a dielectric-dependent hybrid + spin-orbit coupling run on SrTiO3/AgNbO3 interface, pseudomorphic on SrTiO3(001) finished: hole barrier from SrTiO3 into AgNbO3 = -0.602 eV, calculated band gap Eg of SrTiO3 = 3.447 eV, calculated band gap Eg of AgNbO3 = 2.178 eV
r²SCAN+rVV10 run on Pt(111) coating on SnO2(100) (remark: this method failed a lab check: a work of adhesion's change between two substrates) finished: work of separation (WoS) = 1.39 J m⁻², work of adhesion (limited to the metal's work of cohesion) = 1.39 J m⁻², contact angle = 110 degrees
r²SCAN+rVV10 with HSE06 band edges run on LaBi(100) (Fm-3m) on an AlF3(10-14) (R-3c) substrate (remark: this method failed a lab check: a barrier's change between two metals on one substrate) finished: Schottky barrier Φn = 2.24 eV, Schottky barrier Φp = 8.51 eV
r²SCAN+rVV10 with HSE06 band edges run on LaCd(100) (Pm-3m) on a Cu3TaS4(100) (P-43m) substrate (remark: this method failed a lab check: a barrier's change between two metals on one substrate) finished: Schottky barrier Φn = 0.95 eV, Schottky barrier Φp = 1.89 eV
r²SCAN+rVV10 with HSE06 band edges run on LiGa(100) (Fd-3m) on a MoTe2(0001) (P63/mmc) substrate (remark: this method failed a lab check: a barrier's change between two metals on one substrate) finished: Schottky barrier Φn = 0.31 eV, Schottky barrier Φp = 0.89 eV
r²SCAN run on Rh2Si–InAs(100) interface finished: interfacial energy γ = 1.11 J m⁻²
a dielectric-dependent hybrid + spin-orbit coupling run on β-Al1.25In0.5Ga0.25O3/β-(AlxIn1−x)2O3 (x = 0.75) interface, pseudomorphic on β-Al0.5Ga1.5O3(001) (remark: this method failed a lab check: barrier for holes) finished: hole barrier from β-Al1.25In0.5Ga0.25O3 into β-Al1.5In0.5O3 = 0.166 eV
HSE06 run on Al0.5Ga0.5As/GaAs(001) heterojunction with an interfacial F interstitial, 1.56×10¹⁴ cm⁻² finished: segregation energy from bulk GaAs = -0.87 eV, segregation energy from bulk Al0.5Ga0.5As = -0.06 eV, partitioning energy (bulk Al0.5Ga0.5As minus bulk GaAs) = -0.81 eV
r²SCAN+rVV10 run on P21/c SrNb2O6(010) on F-43m SiC(110) finished: work of interfacial separation = 1.88 J m⁻², shortest nearest-neighbour distance across the interface = 1.61 angstrom, dipole-induced potential shift at the interface = -1.23 eV
r²SCAN+rVV10 run on I-42d CdSiAs2(110) on F-43m CdTe(110) finished: work of interfacial separation = 0.46 J m⁻², shortest nearest-neighbour distance across the interface = 2.57 angstrom, dipole-induced potential shift at the interface = 0.09 eV
r²SCAN with HSE06 band edges run on YCu5 on diamond(111) (remark: this method failed its lab check) finished: Schottky barrier Φn = 3.99 eV, Schottky barrier Φp = 1.31 eV
r²SCAN run on Ru–CdTe(110) interface finished: interfacial energy γ = 1.84 J m⁻²
r²SCAN run on crystalline ScVN2–a-HfO2 interface, interfacial oxygen 7 nm⁻² (remark: a learned potential made the glass) finished: vacuum work function of the electrode cleaved from the insulator = 4.829 eV
HSE06 + spin-orbit coupling run on In0.125Al0.875As/Al0.375Ga0.625As0.9375Sb0.0625 on GaAs(110) finished: electron barrier from In0.125Al0.875As into Al0.375Ga0.625As0.9375Sb0.0625 = 0.184 eV, hole barrier from In0.125Al0.875As into Al0.375Ga0.625As0.9375Sb0.0625 = -0.333 eV, calculated band gap Eg of In0.125Al0.875As = 1.813 eV, calculated band gap Eg of Al0.375Ga0.625As0.9375Sb0.0625 = 1.664 eV
r²SCAN+rVV10 with HSE06 band edges run on Fd-3m Ge(111) on P-3m1 CaZn2As2(0001) finished: hole barrier from Ge into CaZn2As2 = 0.05 eV, electron barrier from CaZn2As2 into Ge = -0.50 eV
r²SCAN+rVV10 with HSE06 band edges run on P63/mmc Cr2AlC(0001) on R-3m KNdTe2(10-14) (remark: this method failed a lab check: a barrier's change between two metals on one substrate; 4f levels left out) finished: Schottky barrier Φn = 0.09 eV, Schottky barrier Φp = 1.50 eV
r²SCAN+rVV10 with HSE06 band edges run on Ir(111) (Fm-3m) on a Sr2PdO3(001) (Immm) substrate (remark: this method failed a lab check: a barrier's change between two metals on one substrate) finished: Schottky barrier Φn = 1.12 eV, Schottky barrier Φp = 0.91 eV
r²SCAN+rVV10 run on ZnS(10-10) (P63mc) [4H polytype] covered by TiB(101) (Pnma) (remark: this method failed a lab check: work of separation) finished: work of interfacial separation = 2.33 J m⁻²
r²SCAN with HSE06 band edges run on Bi3W–a-SiO2 interface (remark: a learned potential made the glass; doubtful) finished: Schottky barrier Φp = 5.156 eV
r²SCAN+rVV10 run on Al(100)/ML ZrSe2 junction finished: unrelaxed W_sep = 0.498 J m⁻², height of the monolayer above the substrate surface = 2.804 angstrom, WF of the contact = 4.406 eV, change in vacuum level upon adsorption of the 2D material = 0.692 eV
r²SCAN run on Rh2Ge on O-terminated diamond(110) finished: interfacial energy γ = 1.84 J m⁻²
r²SCAN+rVV10 run on Os(0001)/ML MoSSe (S side down) junction finished: unrelaxed W_sep = 1.490 J m⁻², height of the monolayer above the substrate surface = 2.311 angstrom, WF of the contact = 5.512 eV, change in vacuum level upon adsorption of the 2D material = -1.190 eV
r²SCAN+rVV10 run on Ru(0001) coating on ZrN(001) finished: work of separation (WoS) = 3.41 J m⁻², work of adhesion (limited to the metal's work of cohesion) = 3.41 J m⁻², contact angle = 87 degrees, interfacial spacing d = 2.37 angstrom
r²SCAN+rVV10 with HSE06 band edges run on Pnma LaAsTe(001) on F-43m ZnS(110) finished: hole barrier from LaAsTe into ZnS = 1.98 eV, electron barrier from ZnS into LaAsTe = -0.97 eV